BFO (BiFeO3) (No. 148) by r2SCAN+U shifted to the HSE06 gap => photon energy hν at the 1 per micron onset of direct absorption 3.35 eV, computed E_onset − Eg 0.16 eV, photon energy hν at the 10 per micron onset of direct absorption 3.98 eV, direct contribution to the absorption coefficient at 589 nm 0.00 per μm, photovoltaic efficiency limit of a 0.5 μm film from direct optical transitions 1.9 %
C4H6CuO5 (No. 31) by r2SCAN+rVV10 shifted to the HSE06 gap => photon energy hν at the 1 per micron onset of direct absorption 4.42 eV, computed E_onset − Eg 0.35 eV, photon energy hν at the 10 per micron onset of direct absorption 5.91 eV, direct contribution to the absorption coefficient at 589 nm 0.00 per μm, photovoltaic efficiency limit of a 0.5 μm film from direct optical transitions 0.0 %
C7H10CuN2O6 (P-1) by r2SCAN+rVV10 shifted to the HSE06 gap => photon energy hν at the 1 per micron onset of direct absorption 2.94 eV, computed E_onset − Eg 0.05 eV, photon energy hν at the 10 per micron onset of direct absorption 3.47 eV, direct contribution to the absorption coefficient at 589 nm 0.00 per μm, photovoltaic efficiency limit of a 0.5 μm film from direct optical transitions 5.0 %
CoB2S4O16 (P21/c) by r2SCAN+U shifted to the HSE06 gap => photon energy hν at the 1 per micron onset of direct absorption 5.59 eV, computed E_onset − Eg 0.50 eV, photon energy hν at the 10 per micron onset of direct absorption 9.44 eV, direct contribution to the absorption coefficient at 589 nm 0.00 per μm, photovoltaic efficiency limit of a 0.5 μm film from direct optical transitions 0.0 %
C3H11N6O3PS2 (No. 2) by r2SCAN+rVV10 shifted to the HSE06 gap => photon energy hν at the 1 per micron onset of direct absorption 4.84 eV, computed E_onset − Eg 0.08 eV, photon energy hν at the 10 per micron onset of direct absorption 5.24 eV, direct contribution to the absorption coefficient at 589 nm 0.00 per μm, photovoltaic efficiency limit of a 0.5 μm film from direct optical transitions 0.0 %
Bi4FeAl7O18 (P2) by r2SCAN+U shifted to the HSE06 gap => photon energy hν at the 1 per micron onset of direct absorption 4.25 eV, computed E_onset − Eg 0.25 eV, photon energy hν at the 10 per micron onset of direct absorption 5.27 eV, direct contribution to the absorption coefficient at 589 nm 0.00 per μm, photovoltaic efficiency limit of a 0.5 μm film from direct optical transitions 0.0 %
Ba2CaB6O12 (No. 148) by r2SCAN shifted to the HSE06 gap => photon energy hν at the 1 per micron onset of direct absorption 7.32 eV, computed E_onset − Eg 0.50 eV, photon energy hν at the 10 per micron onset of direct absorption 8.27 eV, direct contribution to the absorption coefficient at 589 nm 0.00 per μm, photovoltaic efficiency limit of a 0.5 μm film from direct optical transitions 0.0 %
K2CuNbS4 (No. 70) by r2SCAN+rVV10 shifted to the HSE06 gap => photon energy hν at the 1 per micron onset of direct absorption 3.26 eV, computed E_onset − Eg 0.27 eV, photon energy hν at the 10 per micron onset of direct absorption 3.44 eV, direct contribution to the absorption coefficient at 589 nm 0.00 per μm, photovoltaic efficiency limit of a 0.5 μm film from direct optical transitions 2.3 %
tetragonal barium tin tetrafluoride by r2SCAN+rVV10 shifted to the HSE06 gap => photon energy hν at the 1 per micron onset of direct absorption 4.51 eV, computed E_onset − Eg 0.11 eV, photon energy hν at the 10 per micron onset of direct absorption 4.53 eV, direct contribution to the absorption coefficient at 589 nm 0.00 per μm, photovoltaic efficiency limit of a 0.5 μm film from direct optical transitions 0.0 %
C10H21NO7Zn (P-1) by r2SCAN+rVV10 shifted to the HSE06 gap => photon energy hν at the 1 per micron onset of direct absorption 6.68 eV, computed E_onset − Eg 0.11 eV, photon energy hν at the 10 per micron onset of direct absorption 7.59 eV, direct contribution to the absorption coefficient at 589 nm 0.00 per μm, photovoltaic efficiency limit of a 0.5 μm film from direct optical transitions 0.0 %
CsNaGeF6 (No. 57) by r2SCAN shifted to the HSE06 gap => photon energy hν at the 1 per micron onset of direct absorption 9.04 eV, computed E_onset − Eg 0.56 eV, photon energy hν at the 10 per micron onset of direct absorption 9.52 eV, direct contribution to the absorption coefficient at 589 nm 0.00 per μm, photovoltaic efficiency limit of a 0.5 μm film from direct optical transitions 0.0 %
beta-lead orthophosphate (No. 166) by r2SCAN shifted to the HSE06 gap + spin-orbit coupling => photon energy hν at the 1 per micron onset of direct absorption 4.31 eV, computed E_onset − Eg 0.19 eV, photon energy hν at the 10 per micron onset of direct absorption 5.02 eV, direct contribution to the absorption coefficient at 589 nm 0.00 per μm, photovoltaic efficiency limit of a 0.5 μm film from direct optical transitions 0.0 %
RbFePdF6 (No. 149) by r2SCAN+U shifted to the HSE06 gap => photon energy hν at the 1 per micron onset of direct absorption 4.16 eV, computed E_onset − Eg 0.02 eV, photon energy hν at the 10 per micron onset of direct absorption 4.25 eV, direct contribution to the absorption coefficient at 589 nm 0.00 per μm, photovoltaic efficiency limit of a 0.5 μm film from direct optical transitions 0.0 %
UTeO6 (No. 14) by r2SCAN shifted to the HSE06 gap => photon energy hν at the 1 per micron onset of direct absorption 3.77 eV, computed E_onset − Eg 0.55 eV, photon energy hν at the 10 per micron onset of direct absorption 3.96 eV, direct contribution to the absorption coefficient at 589 nm 0.00 per μm, photovoltaic efficiency limit of a 0.5 μm film from direct optical transitions 0.7 %
CsKPbF6 (No. 149) by r2SCAN shifted to the HSE06 gap => photon energy hν at the 1 per micron onset of direct absorption 6.15 eV, computed E_onset − Eg 0.30 eV, photon energy hν at the 10 per micron onset of direct absorption 6.38 eV, direct contribution to the absorption coefficient at 589 nm 0.00 per μm, photovoltaic efficiency limit of a 0.5 μm film from direct optical transitions 0.0 %
Na3LiF4 (No. 65) by r2SCAN shifted to the HSE06 gap => photon energy hν at the 1 per micron onset of direct absorption 9.01 eV, computed E_onset − Eg 0.00 eV, photon energy hν at the 10 per micron onset of direct absorption 9.33 eV, direct contribution to the absorption coefficient at 589 nm 0.00 per μm, photovoltaic efficiency limit of a 0.5 μm film from direct optical transitions 0.0 %
Na2Ba(SeO3)2 (P-1) by r2SCAN shifted to the HSE06 gap => photon energy hν at the 1 per micron onset of direct absorption 5.77 eV, computed E_onset − Eg 0.07 eV, photon energy hν at the 10 per micron onset of direct absorption 5.88 eV, direct contribution to the absorption coefficient at 589 nm 0.00 per μm, photovoltaic efficiency limit of a 0.5 μm film from direct optical transitions 0.0 %
Ca(VO)2(PO4)2·4H2O (No. 1) by r2SCAN+U shifted to the HSE06 gap => photon energy hν at the 1 per micron onset of direct absorption 3.99 eV, computed E_onset − Eg 0.22 eV, photon energy hν at the 10 per micron onset of direct absorption 6.54 eV, direct contribution to the absorption coefficient at 589 nm 0.00 per μm, photovoltaic efficiency limit of a 0.5 μm film from direct optical transitions 0.0 %
RbZn2(BO3)Br2 (R32) by r2SCAN shifted to the HSE06 gap => photon energy hν at the 1 per micron onset of direct absorption 5.39 eV, computed E_onset − Eg 0.02 eV, photon energy hν at the 10 per micron onset of direct absorption 6.13 eV, direct contribution to the absorption coefficient at 589 nm 0.00 per μm, photovoltaic efficiency limit of a 0.5 μm film from direct optical transitions 0.0 %
NaSrVO4 (No. 14) by r2SCAN shifted to the HSE06 gap => photon energy hν at the 1 per micron onset of direct absorption 5.46 eV, computed E_onset − Eg 0.01 eV, photon energy hν at the 10 per micron onset of direct absorption 5.60 eV, direct contribution to the absorption coefficient at 589 nm 0.00 per μm, photovoltaic efficiency limit of a 0.5 μm film from direct optical transitions 0.0 %
RaIn2F8 (C2/m) by r2SCAN shifted to the HSE06 gap => photon energy hν at the 1 per micron onset of direct absorption 6.28 eV, computed E_onset − Eg 0.40 eV, photon energy hν at the 10 per micron onset of direct absorption 7.06 eV, direct contribution to the absorption coefficient at 589 nm 0.00 per μm, photovoltaic efficiency limit of a 0.5 μm film from direct optical transitions 0.0 %
K2Cr2SnO6 (No. 12) by r2SCAN+U shifted to the HSE06 gap => photon energy hν at the 1 per micron onset of direct absorption 5.03 eV, computed E_onset − Eg 0.25 eV, photon energy hν at the 10 per micron onset of direct absorption 5.37 eV, direct contribution to the absorption coefficient at 589 nm 0.00 per μm, photovoltaic efficiency limit of a 0.5 μm film from direct optical transitions 0.0 %
Nb2OF8 (No. 13) by r2SCAN+rVV10 shifted to the HSE06 gap => photon energy hν at the 1 per micron onset of direct absorption 6.39 eV, computed E_onset − Eg 0.01 eV, photon energy hν at the 10 per micron onset of direct absorption 6.49 eV, direct contribution to the absorption coefficient at 589 nm 0.00 per μm, photovoltaic efficiency limit of a 0.5 μm film from direct optical transitions 0.0 %
LaNd3Al4O12 (No. 155) by r2SCAN shifted to the HSE06 gap (remark: 4f levels left out) => photon energy hν at the 1 per micron onset of direct absorption 5.95 eV, computed E_onset − Eg 0.31 eV, photon energy hν at the 10 per micron onset of direct absorption 6.61 eV, direct contribution to the absorption coefficient at 589 nm 0.00 per μm, photovoltaic efficiency limit of a 0.5 μm film from direct optical transitions 0.0 %
SrSiS3 (C2/m) by r2SCAN shifted to the HSE06 gap => photon energy hν at the 1 per micron onset of direct absorption 4.09 eV, computed E_onset − Eg 0.46 eV, photon energy hν at the 10 per micron onset of direct absorption 4.60 eV, direct contribution to the absorption coefficient at 589 nm 0.00 per μm, photovoltaic efficiency limit of a 0.5 μm film from direct optical transitions 0.0 %
α-zirconium oxyphosphate by r2SCAN shifted to the HSE06 gap => photon energy hν at the 1 per micron onset of direct absorption 6.32 eV, computed E_onset − Eg 0.28 eV, photon energy hν at the 10 per micron onset of direct absorption 6.45 eV, direct contribution to the absorption coefficient at 589 nm 0.00 per μm, photovoltaic efficiency limit of a 0.5 μm film from direct optical transitions 0.0 %
Sr2CuF7 (No. 15) by r2SCAN shifted to the HSE06 gap => photon energy hν at the 1 per micron onset of direct absorption 2.97 eV, computed E_onset − Eg 0.07 eV, photon energy hν at the 10 per micron onset of direct absorption 5.09 eV, direct contribution to the absorption coefficient at 589 nm 0.00 per μm, photovoltaic efficiency limit of a 0.5 μm film from direct optical transitions 4.7 %
SrCd2Cl6 (No. 162) by r2SCAN+rVV10 shifted to the HSE06 gap => photon energy hν at the 1 per micron onset of direct absorption 5.55 eV, computed E_onset − Eg 0.25 eV, photon energy hν at the 10 per micron onset of direct absorption 6.20 eV, direct contribution to the absorption coefficient at 589 nm 0.00 per μm, photovoltaic efficiency limit of a 0.5 μm film from direct optical transitions 0.0 %
Zr2ON2 (No. 1) by r2SCAN shifted to the HSE06 gap => photon energy hν at the 1 per micron onset of direct absorption 3.39 eV, computed E_onset − Eg 0.45 eV, photon energy hν at the 10 per micron onset of direct absorption 3.95 eV, direct contribution to the absorption coefficient at 589 nm 0.00 per μm, photovoltaic efficiency limit of a 0.5 μm film from direct optical transitions 1.9 %
Ba2TaN3 (No. 15) by r2SCAN shifted to the HSE06 gap => photon energy hν at the 1 per micron onset of direct absorption 3.06 eV, computed E_onset − Eg 0.07 eV, photon energy hν at the 10 per micron onset of direct absorption 3.49 eV, direct contribution to the absorption coefficient at 589 nm 0.00 per μm, photovoltaic efficiency limit of a 0.5 μm film from direct optical transitions 3.7 %
LiPaS3 (C2/m) by r2SCAN+rVV10 shifted to the HSE06 gap => photon energy hν at the 1 per micron onset of direct absorption 3.04 eV, computed E_onset − Eg 0.18 eV, photon energy hν at the 10 per micron onset of direct absorption 3.20 eV, direct contribution to the absorption coefficient at 589 nm 0.00 per μm, photovoltaic efficiency limit of a 0.5 μm film from direct optical transitions 4.1 %
Ba4PdO6 (No. 167) by r2SCAN shifted to the HSE06 gap => photon energy hν at the 1 per micron onset of direct absorption 3.27 eV, computed E_onset − Eg 0.38 eV, photon energy hν at the 10 per micron onset of direct absorption 3.67 eV, direct contribution to the absorption coefficient at 589 nm 0.00 per μm, photovoltaic efficiency limit of a 0.5 μm film from direct optical transitions 2.4 %